Calculated properties

| crystal | case | functional | remark | result |
|---|---|---|---|---|
| (100)-oriented orthorhombic Hf0.5Zr0.5O2 on amorphous SiO2 | O atom (bonded to 2 Si at 1.65 to 1.86 Å, 1 La at 2.46 Å and 1 Hf at 2.58 Å; bonded to the added La; 0.5 Å into the amorphous SiO2 from the interface) at an O vacancy with 2 La in place of Hf and Zr beside it (charge -2; 0.8 Å into the orthorhombic Hf0.5Zr0.5O2 from the interface) in a stack | r2SCAN ΔSCF on HSE06 geometries | atoms' shifts narrowly missed their lab check; one small model of the interface; the alloy is an ordered stand-in; includes this model's interface dipole | ΔEB(O 1s) relative to the mean defect-free o-Hf0.5Zr0.5O2 line 0.89 eV |
| HfO2/SiO2/(001) Si heterostructure | added O atom (bonded to 2 Si at 1.61 to 1.62 Å with an angle of 152°; 1.4 Å into the amorphous SiO2 from the Si/SiO2 interface at the channel's upper face) at interstitial O (charge 0; 1.4 Å into the amorphous SiO2 from the Si/SiO2 interface at the channel's upper face) in a stack | r2SCAN ΔSCF on HSE06 geometries | atoms' shifts narrowly missed their lab check; one small model of the interface; atoms move off their sites | O 1s core-electron binding energy (CEBE) minus its mean inside the amorphous SiO2 on the channel's top face without the defect -0.26 eV |
| SiO2/4H-SiC(11-20) interface | O atom (bonded to 2 Si at 1.64 to 1.65 Å with an angle of 139°; 2.1 Å from the defect's centre; 1.1 Å into the amorphous SiO2 from the interface) at a Si vacancy (charge -2; 0.7 Å into the 4H-SiC from the interface) in a stack | HSE06 ΔSCF | atoms' shifts narrowly missed their lab check; one small model of the interface; atoms move off their sites; not converged with the cell's size | O 1s XPS peak shift toward higher binding energy from the average position inside the amorphous SiO2 before the defect is introduced -1.46 eV |
| hydroxylated (001) surface of monoclinic HfO2 with 7.6 bridging OH groups per nm² | O atom (in MoO2; bonded to Mo) of the adsorbed product of the step O-H* + O-MoO2Cl* → (O)2MoO2* + HCl (earlier: MoO2Cl2 binds at O-H and loses Cl as HCl), coverage = 0.95/nm2 | PBEsol ΔSCF on r2SCAN+rVV10 geometries | not checked against measurements; the product may have lower forms | O 1s BE shift (reference: O attached to Mo in MoO2Cl2 vapor) -2.64 eV |
| hydroxylated (0001) surface of hexagonal La2O3 with 10.0 OH groups per nm² | surface O atom (bonded to 5 La; 3.3 Å below the adsorbate-free surface's top heavy atom) beside reacted XeF2 (split into Xe (with no bond to the surface) and 2 × F (on La)), coverage = 0.83/nm2 | r2SCAN ΔSCF on r2SCAN+rVV10 geometries | its lab check passed, but had no case like this; one of several forms of this termination; the surface is metastable, as it has a lower form; the substrate's O line converged slowly; other products may be lower; a little less sure, as it converged slowly | O 1s CLS relative to the substrate component -0.25 eV; final-state component of the O 1s CLS (referenced to the substrate line) -0.17 eV |
| amorphous Al2O3 on β-Ga2O3(-201) | O atom (bonded to 3 Al at 1.78 to 1.93 Å; 2.3 Å from the defect's centre; 4.6 Å into the amorphous Al2O3 from the other interface) at an O vacancy (charge 0; 5.4 Å into the amorphous Al2O3 from the interface) in a stack | HSE06 ΔSCF | atoms' shifts narrowly missed their lab check; one small model of the interface; the glass has partly ordered; includes this model's interface dipole | O 1s core-level shift relative to the mean line in defect-free β-Ga2O3 -0.57 eV |
| amorphous Ga-Zn oxide (Ga:Zn = 1:1) | O atom (neighbours Ga at 1.86 Å (which has 4 O), Ga at 1.86 Å (5 O), Zn at 2.21 Å (4 O), Zn at 2.27 Å (5 O); 2.61 Å from the defect) at an O vacancy (charge +2; the missing O was bonded to 2 Ga and 1 Zn; nearest metals Zn at 1.5 Å, Ga at 2.1 Å, Ga at 2.9 Å, Zn at 3.1 Å and Ga at 3.3 Å) | r2SCAN ΔSCF | not checked against measurements; a learned potential made the glass; includes a lasting rearrangement of the glass; without the cell's charged background, about 0.2 eV higher per unit of positive charge | O 1s chemical shift in binding energy, referenced to the average of all O sites in the defect-free film 0.15 eV |
| α-cristobalite SiO2(101) with 4.9 single silanols per nm² | O atom (bonded to C and Ti; one of 4 alike) of intact adsorbed Ti(OEt)4, coverage 0.61 per nm² | PBEsol ΔSCF on r2SCAN+rVV10 geometries | not checked against measurements | core-level O 1s binding-energy shift (relative to O bonded to C and Ti in gaseous Ti(OEt)4) 0.05 eV |
| amorphous ternary oxide containing indium and gallium in a mole ratio of 2 to 1 | hydroxyl's O at an O vacancy holding two H (charge +2) | HSE06 ΔSCF on r2SCAN geometries | a learned potential made the glass; without the cell's charged background, about 0.2 eV higher per unit of positive charge; some sites include a lasting rearrangement of the glass | average O 1s binding energy shift of 8 sites with respect to the O average in the defect-free film 1.56 eV; O 1s binding energy minus its mean over O atoms in the defect-free film, lowest of 8 sites 1.07 eV; O 1s core-level shift (CLS) from the mean O 1s BE of the defect-free film, maximum across 8 sites 2.29 eV |
| amorphous In-Ga-Zn-O (In:Ga:Zn = 3:2:1) | O atom (neighbours Ga at 1.81 Å (which has 4 O), In at 2.07 Å (5 O), In at 2.13 Å (6 O); 3.73 Å from the defect) at an O vacancy (charge 0; the missing O was bonded to 2 In, 1 Ga and 1 Zn; nearest metals Ga at 1.5 Å, In at 2.1 Å, In at 2.6 Å, Zn at 2.9 Å and Zn at 3.0 Å) | r2SCAN ΔSCF | not checked against measurements; a learned potential made the glass | O 1s chemical shift in binding energy, referenced to the average of all O sites in the defect-free film -0.18 eV |
| α-aluminum oxide | La(Al)–O(i), charge -2, atom: O with 4 Al at 1.86 to 1.90 Å and 4 O at 2.19 to 2.40 Å, part of the defect | r2SCAN ΔSCF | such values missed their lab check | O 1s core-level binding energy shift from the defect-free crystal -2.11 eV; initial-state term of ΔEB(O 1s) (defective minus perfect crystal) -2.19 eV; final-state term of the O 1s CLS (referenced to the defect-free bulk) 0.08 eV |